formula	symmetry	method	result
Mn2GaSe4	Fd-3m, No. 227	r2SCAN meta-GGA	plasma energy ħω_p 1.99 eV; Fermi-surface rms average of vF 3.28 ×10⁵ m/s; product of resistivity and mean free path 43.4 ×10⁻¹⁶ Ω m²; spin polarization P of the electric current 72 %
B2 TbTl	-	r2SCAN meta-GGA	plasma energy ħω_p 4.28 eV; Fermi-surface rms average of vF 5.20 ×10⁵ m/s; product of resistivity and mean free path 19.6 ×10⁻¹⁶ Ω m²
BaAg9Zn3	C2/m, No. 12	r2SCAN meta-GGA	plasma energy ħω_p 5.25 eV; Fermi-surface rms average of vF 7.55 ×10⁵ m/s; product of resistivity and mean free path 14.4 ×10⁻¹⁶ Ω m²; minimum plasma energy ħω_p 5.06 eV; largest principal plasma frequency 5.49 eV; ρλ product along the best axis 13.4 ×10⁻¹⁶ Ω m²
Y3PSe2	Immm, No. 71	r2SCAN meta-GGA	plasma energy ħω_p 4.67 eV; Fermi-surface rms average of vF 7.44 ×10⁵ m/s; product of resistivity and mean free path 17.4 ×10⁻¹⁶ Ω m²; minimum plasma energy ħω_p 3.53 eV; largest principal plasma frequency 5.54 eV; ρλ product along the best axis 13.2 ×10⁻¹⁶ Ω m²
CaSn5	P6/mmm, No. 191	r2SCAN meta-GGA	plasma energy ħω_p 6.89 eV; Fermi-surface rms average of vF 11.1 ×10⁵ m/s; product of resistivity and mean free path 12.1 ×10⁻¹⁶ Ω m²; minimum plasma energy ħω_p 5.30 eV; largest principal plasma frequency 7.56 eV; ρλ product along the best axis 10.4 ×10⁻¹⁶ Ω m²
Na2PaPuSe4	P2/m	r2SCAN+rVV10	plasma energy ħω_p 0.84 eV; Fermi-surface rms average of vF 1.36 ×10⁵ m/s; product of resistivity and mean free path 102 ×10⁻¹⁶ Ω m²; minimum plasma energy ħω_p 0.48 eV; largest principal plasma frequency 1.18 eV; ρλ product along the best axis 49.4 ×10⁻¹⁶ Ω m²
SrAg2CrF8	P2/m, No. 10	r2SCAN+U	plasma energy ħω_p 0.38 eV; Fermi-surface rms average of vF 1.05 ×10⁵ m/s; product of resistivity and mean free path 393 ×10⁻¹⁶ Ω m²; minimum plasma energy ħω_p 0.14 eV; largest principal plasma frequency 0.58 eV; ρλ product along the best axis 183 ×10⁻¹⁶ Ω m²
Mg3PdIn2	Cmmm, No. 65	r2SCAN meta-GGA	plasma energy ħω_p 6.23 eV; Fermi-surface rms average of vF 9.56 ×10⁵ m/s; product of resistivity and mean free path 13.0 ×10⁻¹⁶ Ω m²; minimum plasma energy ħω_p 5.72 eV; largest principal plasma frequency 6.68 eV; ρλ product along the best axis 11.5 ×10⁻¹⁶ Ω m²
NiPt4Au	P4/mmm, No. 123	r2SCAN meta-GGA	plasma energy ħω_p 6.64 eV; Fermi-surface rms average of vF 6.31 ×10⁵ m/s; product of resistivity and mean free path 7.69 ×10⁻¹⁶ Ω m²; minimum plasma energy ħω_p 5.78 eV; largest principal plasma frequency 7.04 eV; ρλ product along the best axis 6.78 ×10⁻¹⁶ Ω m²
Ba2TaOS3	Immm, No. 71	r2SCAN meta-GGA	plasma energy ħω_p 2.62 eV; Fermi-surface rms average of vF 5.75 ×10⁵ m/s; product of resistivity and mean free path 41.7 ×10⁻¹⁶ Ω m²; minimum plasma energy ħω_p 0.58 eV; largest principal plasma frequency 3.95 eV; ρλ product along the best axis 17.7 ×10⁻¹⁶ Ω m²
Pd6Cu5Ge	Cmmm, No. 65	r2SCAN meta-GGA	plasma energy ħω_p 4.38 eV; Fermi-surface rms average of vF 6.64 ×10⁵ m/s; product of resistivity and mean free path 18.1 ×10⁻¹⁶ Ω m²; minimum plasma energy ħω_p 4.15 eV; largest principal plasma frequency 4.77 eV; ρλ product along the best axis 15.1 ×10⁻¹⁶ Ω m²
SrRuIrGa2	I-4m2, No. 119	r2SCAN meta-GGA	plasma energy ħω_p 3.63 eV; Fermi-surface rms average of vF 4.22 ×10⁵ m/s; product of resistivity and mean free path 16.3 ×10⁻¹⁶ Ω m²; minimum plasma energy ħω_p 2.39 eV; largest principal plasma frequency 4.11 eV; ρλ product along the best axis 13.1 ×10⁻¹⁶ Ω m²